Computed values

| Crystal | Space group | Case | Method | Remark | Result | expt. |
|---|---|---|---|---|---|---|
| CrHfF6 | I4/mmm | spins ferromagnetic | LDA | - | max. atomic spin moment ms 3.317 μ_B | - |
| Nb2MnAu9 | P4/mmm, no. 123 | - | OFR2 | - | max. atomic spin moment ms 4.239 μ_B | - |
| RbErS2 | R-3m, no. 166 | at p = 6 GPa | r2SCAN | - | max. atomic spin moment ms 2.811 μ_B | - |
| β-O | - | - | PBEsol+D3 | - | max. atomic spin moment ms 0.625 μ_B | - |
| Na2IrF6 | P-31m | at 7.5 GPa | HISS | - | max. atomic spin moment ms 0.647 μ_B | - |
| CoO | P63mc, no. 186 | - | r2SCAN | not the ground state | max. atomic spin moment ms 2.447 μ_B | CoO (rock salt, Fm-3m): ordered moment = 3.8 μB (for Co) |
| Ru2Ir9Co | P4/mmm, no. 123 | +2.4% equibiaxial strain in (001) | PBEsol | doubtful | max. atomic spin moment ms 0.685 μ_B | - |
| K2MnGeF6 | R-3, no. 148 | all spins aligned parallel | HSE06 | - | max. atomic spin moment ms 4.625 μ_B | - |
| LaNd2SnO | P4/mmm, no. 123 | +1% equibiaxial strain in (001) | HISS | doubtful: the cells may be in different spin or electronic states, so their differences needn't come from the stated change | max. atomic spin moment ms 3.023 μ_B | - |
| PuF3 | P63/mmc, no. 194 | +1.6% axial strain in the [11-20] direction | HSE06 | - | max. atomic spin moment ms 4.452 μ_B | - |
| MgVBr6 | R-3, no. 148 | -1.5% equibiaxial strain in (0001) | HSEsol | - | max. atomic spin moment ms 1.207 μ_B | - |
| Na2AuCoO4 | Pm, no. 6 | -1% equibiaxial strain in (100) | PBEsol | - | max. atomic spin moment ms 1.490 μ_B; strain energy 1.106 meV atom⁻¹; average of the two in-plane principal stresses (tension taken as positive) -1.002 GPa | - |
| In2MnZnF6 | Fm-3m | -1% uniaxial strain along [110] | PBEsol | - | max. atomic spin moment ms 4.523 μ_B; magnetocrystalline anisotropy energy (positive for an easy axis) 0.000 meV atom⁻¹; magnetocrystalline anisotropy energy density (positive for an easy axis) -0.001 MJ/m³; orbital moment of the most magnetic element 0.000 μ_B; strain energy 0.401 meV atom⁻¹; axial stress under uniaxial loading (tensile positive) -0.634 GPa | - |
| W2VSe4Te2 | P3m1, no. 156 | - | r2SCAN+D3(BJ) | - | max. atomic spin moment ms 1.160 μ_B | - |
| NaCrSe2 | P-3m1 | at 4.5 GPa | r2SCAN+SOC | - | max. atomic spin moment ms 3.084 μ_B; max. abs. orbital moment on a single atom 0.005 μ_B | NaCrSe2 (R-3m) at ambient pressure: ordered moment = 2.3 μB (for Cr, neutron diffraction) |
| Na3CrO8 | I-42m | - | HSE06 | - | max. atomic spin moment ms 1.130 μ_B | - |
| La2Ni2O5 | C2/c | at 4 GPa | HSE06 | - | max. atomic spin moment ms 1.684 μ_B | - |
| Ni2GeO4 | Fd-3m | at 7.5 GPa | WC | - | max. atomic spin moment ms 1.571 μ_B | Ni2GeO4 (cubic, Fd-3m) at ambient pressure: ordered moment = 2.2 μB (for Ni, 4.2 K) |
| rhombohedral BiFeO3 | - | -1% equibiaxial strain in (11-20) | r2SCAN | - | max. atomic spin moment ms 3.874 μ_B; strain energy 1.374 meV atom⁻¹; average of the two in-plane principal stresses (tension taken as positive) -1.803 GPa | unstrained BiFeO3 (perovskite, R3c): ordered moment = 3.7 μB (for Fe, neutron diffraction) |
| Ca2MnO3 | Immm | +3.6% uniaxial strain along [010], other dimensions held | HSE06 | - | max. atomic spin moment ms 4.566 μ_B | - |
| KCo2S2 | I4/mmm | - | PBEsol+SOC | doubtful: the result may owe much to the strain of another method's geometry | max. atomic spin moment ms 1.758 μ_B | - |
| MgV2S4 | Fd-3m, no. 227 | ↑↑↓↓ spin order | PBEsol | - | max. atomic spin moment ms 1.640 μ_B; total energy difference ΔE relative to the FM-initialised state 15.30 meV per V atom; density of states within about 0.4 eV of the Fermi energy 0.805 states/eV per atom | - |
| Pd2CrTe4 | C2/m, no. 12 | +−+− spin arrangement | r2SCAN | - | max. atomic spin moment ms 3.368 μ_B | - |
| Ni3PO7 | R3m, no. 160 | - | PBE+U | - | max. atomic spin moment ms 1.920 μ_B | - |
| CuMnGaS3 | P1, no. 1 | ↑↑↓↓ spin order | PBEsol | - | max. atomic spin moment ms 4.120 μ_B; relative total energy (ferromagnetic start = 0) -11.96 meV per Mn atom | - |
| Sr2MnGe2OS6 | P-421m | spins ferromagnetic | HSE06 | - | max. atomic spin moment ms 4.428 μ_B | - |
| VSnPtSe6 | Cm, no. 8 | ↑↓↑↓ spin stacking of (010) planes | HSE06+D3(BJ) | - | max. atomic spin moment ms 1.848 μ_B | - |
| Cr2TiNbN4 | Cm, no. 8 | - | PBEsol | doubtful: the cell's symmetry or starting geometry may have kept it from a lower structure | max. atomic spin moment ms 2.058 μ_B | - |
| K2BaIrO4 | I-4m2, no. 119 | - | vdW-DF-C09 | - | max. atomic spin moment ms 1.532 μ_B | - |
| Ba7FeBi2O2 | I4/mmm, no. 139 | - | r2SCAN | - | max. atomic spin moment ms 3.232 μ_B | - |
| CuCoP2O7 | C2, no. 5 | at p = 8 GPa | r2SCAN0 | - | max. atomic spin moment ms 2.765 μ_B | - |
| BaVAs2O8 | C2/m | at 10 GPa | r2SCAN | - | max. atomic spin moment ms 0.981 μ_B | - |